DFT results

Q: What does PBEsol with the coupling to phonons give for Li4GaGe3 [P4/mmm]?
A: The Sommerfeld coefficient γ is 8.87 mJ/(mol K²).